{"compound": "La2InGaO6", "space_group": "#12", "method": "DFT (r2SCAN)", "cell volume per atom [Å3/atom]": 13.0}
{"compound": "SrCuNiP2", "space_group": "I-4m2", "method": "DFT-PBEsol", "cell volume per atom [Å3/atom]": 15.3}
{"compound": "Hf3O", "space_group": "#182", "method": "DFT-PBEsol", "cell volume per atom [Å3/atom]": 16.8}
{"compound": "Hf6In2N", "space_group": "#225", "method": "DFT (LDA)", "cell volume per atom [Å3/atom]": 18.5}
{"compound": "PdNi2Si2", "space_group": "#127", "method": "DFT (r2SCAN)", "cell volume per atom [Å3/atom]": 11.9}
{"compound": "Cu2In2TeS3", "space_group": "#5", "method": "optPBE-vdW", "cell volume per atom [Å3/atom]": 24.3}
{"compound": "Fr4HgAs2", "space_group": "#12", "method": "hybrid DFT (HSE06)", "cell volume per atom [Å3/atom]": 50.8}
{"compound": "Ti3Mo2Al", "space_group": "P4/mmm", "method": "DFT (r2SCAN)", "cell volume per atom [Å3/atom]": 16.0}